Calculated properties

HSE06 on r2SCAN geometries predicts that an O atom (bonded to 2 In, 1 Ga and 1 Zn; to 1 In, 1 Ga and 1 Zn without the defect; 3.50 Å from the defect) at interstitial H (charge -1; as a hydroxyl; nearest metals Zn at 2.5 Å, Zn at 2.6 Å, Ga at 2.7 Å, Zn at 2.8 Å and Ga at 3.2 Å) in melt-quenched amorphous InGaZnO$_4$ (quench rate 3 K/ps) (remark: such values missed their lab check; a learned potential made the glass; metals trap two of the electrons, and in HSE06 such forms are almost never as stable as charge +1; includes a lasting rearrangement of the glass) has a ¹⁷O quadrupolar coupling constant C_Q of 1.43 MHz.
rev-vdW-DF2 predicts that Rh(CH$_2$CHCH$_2$)$_3$ on Al/Rh-terminated RhAl(110) has a ZPE change on adsorption of -0.02 eV, a net adsorbate charge (Bader partitioning of the electron density) of -0.02 e, a work function change upon adsorption at one adsorbate per 1.77 nm² of -0.81 eV and a wavenumber of the stiffest harmonic adsorbate mode of 3117 cm-1.
r2SCAN-D4//ωB97X-D3(BJ) gives the gas-phase dissociative electron attachment e⁻ + Mg(NEt2)(OH) → Mg(NEt2) + OH⁻ (remark: not checked against measurements) a reaction threshold energy from thermochemistry at 0 K of 2.91 eV.
HSE gives substitutional B on a threefold-coordinated C site with three Si neighbors near the 4H-SiC/SiO$_2$ interface (polar faces) (in the 4H-SiC, 0.9 Å away from interface 2 with SiO$_2$, C face (000$\bar{1}$)) (remark: one site in one model; not checked against measurements) a passivation reaction energy (negative if exothermic) exchanging atoms with α-rhombohedral B and graphite (Fermi level at mid-gap of 4H-SiC) of 0.87 eV.
GGA-PBEsol predicts that Ir substituting for Al at the metastable form of the coincidence interface of IrAl(110) with O-terminated α-quartz SiO2(0001) (one antisite atom per 1.27 nm², matched at 10:6 surface cells, rotated by 0°, SiO2 strained by 1.4% and -0.6%) (remark: the same calculation in r2SCAN missed its lab check; an idealized interface, with no sites tried inside the SiO2; the partner has distorted; the clean interface may be only metastable; the conductor would break within itself first; the fracture surfaces are metastable; the bare oxygen-rich face may have a lower form) has a ΔW$_{sep}$ per antisite (Rice–Wang), antisite on the IrAl fracture surface, negative if embrittling of -0.68 eV.
PBEsol on rescaled r2SCAN geometries predicts that a freestanding [001]-oriented nanowire, 1.26 nm in diameter, of nickel monosilicide (Pnma) (longitudinal transport at 300 K, one 58-atom Ni$_{29}$Si$_{29}$ unit per period) (remark: not checked against measurements; partly reconstructed from the ideal cut) has a ballistic conductance at -0.2 eV relative to the Fermi level of 3.69 G₀, a ballistic conductance at -0.1 eV relative to the Fermi level of 4.55 G₀, a ballistic conductance at +0.1 eV relative to the Fermi level of 5.82 G₀ and a ballistic conductance at +0.2 eV relative to the Fermi level of 5.05 G₀.
r2SCAN+rVV10 predicts that one triplet O2 molecule in OSG (SiCOH) with one methyl group per Si atom (modeled as Si$_{22}$C$_{22}$O$_{33}$H$_{66}$) (at the transition state in the bottleneck of one simulation cell, centered 1.68 Å from the nearest atom of the unperturbed glass, shortest contact O···H 2.18 Å) (remark: the glass is a bond-switching model; the search can miss sites where the gas takes an electron or reacts; what the saddle joins is unconfirmed; the barrier is only a lower bound for its path; a lower path may be missing; the top is approximate, as no saddle converged) has a molecular Bader charge of -0.04 e, a molecular spin moment ratio μ$_{mol}$/μ$_{free}$ of 0.98, a bond length of the molecule of 1.224 Å, a maximum atomic displacement of the glass of 1.53 Å and an E$_{strain}$ (glass) of 0.28 eV.
ωB97M-V/SMD//B3LYP-D4 predicts that the first transition state encountered when H$_3$PO$_4$ and H$_3$O⁺ jointly cleave the Si-O bond of Si(OSiH$_3$)(OH)$_2$-OSiH$_3$ (a cluster representing SiO$_2$) in aqueous solution (3 further explicit waters, etchant at 1 mol/L, its parts already together, associative path; at this point: Si-O forms) has a Wiberg bond index of the Si–O bond to the leaving group of 0.68, a q$_{IAO}$(central Si) of 1.90 e, a leaving-oxygen IAO charge of -0.99 e and a Si-O Wiberg bond order (forming bond) of 0.22.
HSE06 ΔSCF on r2SCAN geometries gives an O atom (of a hydroxyl; neighbours In at 2.24 Å (which has 6 O), In at 2.32 Å (3 O), In at 2.38 Å (6 O); H at 0.984 Å; 0.98 Å from the defect) at interstitial H (charge -1; as a hydroxyl; nearest metals In at 2.4 Å, In at 2.5 Å, In at 2.6 Å, In at 2.9 Å and In at 3.1 Å) in amorphous In-Ga-Zn-O (In:Ga:Zn = 10:1:1) (remark: a learned potential made the glass; it may ionize in a larger cell; metals trap two of the electrons, and in HSE06 such forms are almost never as stable as charge +1; without the cell's charged background, about 0.2 eV higher per unit of positive charge) an O 1s chemical shift in binding energy, referenced to the average of all O sites in the defect-free film of 1.15 eV.
scalar-relativistic CCSD(T) gives an isolated neutral Ti–Pb atom pair (lowest electronic state found, head-on collision, vs. center-of-mass energy) (remark: not checked against measurements; lacks spin-orbit coupling, which matters here) a distance of closest approach r$_0$ at E = 1 eV of 2.136 Å, a distance of closest approach r$_0$ at E = 3 eV of 1.954 Å, a distance of closest approach r$_0$ at E = 30 eV of 1.472 Å and a distance of closest approach r$_0$ at E = 100 eV of 1.164 Å.
LAK on r2SCAN geometries predicts that antimony-doped SnO$_2$ (P42/mnm) with [Sb_Sn] = 8.6×10²⁰ cm⁻³ (3.12% of that sublattice) (periodic neutral impurities, r2SCAN lattice of the undoped host, spin-orbit coupling neglected) (remark: the same calculation in HSE06 missed its lab check) has a Fermi level relative to the valence band maximum of 3.138 eV, a shift of the absorption edge to higher energy of 1.111 eV, an optical effective mass of the conduction electrons of 0.383 mₑ and an unscreened plasma energy ħω_p of 1.76 eV.
transition-state theory on rev-vdW-DF2//r2SCAN+rVV10 predicts that the reaction [C2H3O2]* + WF6 → F* + [C2H3O2]WF5 at a full inhibitor layer of acetic acid (bound by AcOH + NH2* → C2H3O2* + NH3; 4.3 per nm²) on amorphous Si$_3$N$_4$ with 4.3×10¹⁴ cm⁻² NH$_2$ and 4.3×10¹⁴ cm⁻² NH (A = 1.16 nm², P = 10 Pa) (remark: not checked against measurements; a higher saddle may lie on the way; from a constrained structure, not a true saddle; its edge-sharing tetrahedra may be unusually reactive; one patch of a glass that a learned potential made; the slab has a lower form; with estimated vibrations) has a common logarithm of the forward reaction rate coefficient (per second, from the adsorbed state) at 400 °C of 1.6.
ωB97M-V/SMD//B3LYP-D4 with no outer waters gives the [Ir(NH$_3$)$_5$(H$_2$O)]³⁺ complex in water (octahedral, S = 0) an Ir IAO atomic charge of 1.17 e, an IAO fragment charge averaged over the NH3 ligands of 0.32 e, an IAO charge on the water ligand of 0.21 e and a highest IAO charge on any H atom of 0.448 e.
scalar-relativistic r2SCAN predicts that an isolated neutral Al–Rb atom pair (lowest potential curve found, separated-atom asymptote set to zero) (remark: not checked against measurements) has a pair interaction energy at an interatomic distance of 1.8 Å of 6.361 eV, a pair interaction energy at an interatomic distance of 2 Å of 3.274 eV, a pair interaction energy at an interatomic distance of 2.2 Å of 1.575 eV, a pair interaction energy at an interatomic distance of 2.4 Å of 0.598 eV, a pair interaction energy at an interatomic distance of 2.6 Å of 0.037 eV and a pair interaction energy at an interatomic distance of 2.8 Å of -0.263 eV.
RPBE//r2SCAN+rVV10 predicts that the reaction SiH4(g) → SiH3* + H* (dissociative adsorption) at the two atoms of one dimer (bare Si and bare Si) on otherwise Cl-terminated Si(001)-(2×1) (lateral cell area of 2.36 nm²) (remark: not checked against measurements) has a reactant adsorption energy (negative if bound) of -0.02 eV and an overall reaction energy, from the separated reactants to the product of -1.68 eV.
r²SCAN gives the Ru-on-Al substitutional defect at a CsCl-type RuAl Σ5 (310)[001] symmetric tilt CSL boundary (areal solute density 1.18 atoms/nm²) (remark: not checked against measurements) a segregation energy from the same sort of site in bulk RuAl (negative if bound) at the most stable site of -0.43 eV.